First-principles data

1. wurtzite gallium nitride (P6₃mc), In_Ga-Zn_Ga complex, charge 0, spin 1/2, about Cs symmetry, nucleus: N with 2 Ga at 1.91 Å, 1 Zn at 1.98 Å and 1 In at 2.12 Å, 3.16 Å from the atom with the most spin: r2SCAN on HSE06 geometries ¹⁴N nuclear quadrupole coupling constant 0.84 MHz, net spin within the atom's Voronoi cell 0.126 electrons
2. Mg/W co-doped zinc-blende GaN (6.25% Mg and 2.08% W, as fractions of cation sites), relaxed lattice parameters and positions (zero stress), one Ga₄₄Mg₃WN₄₈ SQS, no configurational averaging: r2SCAN+rVV10 N effective coordination number 3.9, average bond length of N 1.948 Å
3. elementary step NH₃(ads) + Cl(ads) → NH₂(ads) + HCl(ads) on η2-CuAl(001) (Al/Cu termination, axes b < c < a): optB88-vdW//rev-vdW-DF2 (remark: not checked against measurements) reaction energy with each species adsorbed separately 1.31 eV
4. gas-phase ligand exchange Ti(N(CH3)2)2Cl2 + Al(CH3)3 → Ti(N(CH3)2)2(CH3)Cl + Al(CH3)2Cl: PW6B95-D3(BJ)//ωB97X-D3(BJ) (remark: not checked against measurements) ΔH_TS (298 K, singlet, step 1 of 2, vs. separated reactants) -29.8 kJ mol⁻¹
5. C (Fd-3m), manganese substitutional, total spin moment of 2 μB in the +1 charge state and 1 μB in the 0 charge state: r2SCAN (remark: such values missed their lab check) E(q = +1, R_eq of q = 0) − E(q = +1, R_eq of q = +1) 0.06 eV, Huang–Rhys factor on the q = +1 potential energy surface, starting from the q = 0 structure 0.51, effective phonon energy ħΩ in charge state +1, along the +1/0 configuration coordinate 109 meV, E(q = 0, R_eq of q = +1) − E(q = 0, R_eq of q = 0) 0.06 eV, Huang–Rhys factor on the q = 0 potential energy surface, starting from the q = +1 structure 0.51, effective phonon energy ħΩ in charge state 0, along the +1/0 configuration coordinate 111 meV
6. amorphous form of Ga₂O₃, O atom (bonded to 3 Ga; 2.61 Å from the defect) at an O vacancy holding one H (charge -1; as H on metal; the missing O was bonded to 3 Ga; nearest metals Ga at 1.9 Å, Ga at 2.0 Å, Ga at 2.2 Å, Ga at 3.0 Å and Ga at 3.2 Å): r2SCAN (remark: not checked against measurements; a learned potential made the glass; metals trap two of the electrons; without the cell's charged background, about 0.2 eV higher per unit of positive charge; with the core hole its sign may differ) initial-state ΔBE(O 1s) vs. the O mean in the defect-free film 0.00 eV, initial-state oxygen 1s core-electron binding energy minus that of the same atom without the defect 0.30 eV
7. gas-phase reaction WO₂(OH)Cl + H₂O → WO₂(OH)₂ + HCl: transition-state theory with Eckart tunneling on ωB97M-V//ωB97X-D3(BJ) (remark: this method missed its lab check on rates) decadic logarithm of the fraction of reactive collisions in the infinite-pressure limit at 100 °C -10.1, decadic logarithm of the fraction of reactive collisions in the infinite-pressure limit at 200 °C -9.0, decadic logarithm of the fraction of reactive collisions in the infinite-pressure limit at 300 °C -8.2, decadic logarithm of the fraction of reactive collisions in the infinite-pressure limit at 400 °C -7.6
8. C-type lanthanum oxide, Si_O center: HSE06 (remark: this charge state isn't settled) r_min(Si–O), charge state q = +3 1.69 Å, displacement of Si from the lattice site in charge state +3 2.62 Å, r_min(Si–O), charge state q = 0 1.81 Å, displacement of Si from the lattice site in charge state 0 1.74 Å, r_min(Si–La), charge state q = -2 2.72 Å, displacement of Si from the lattice site in charge state -2 1.02 Å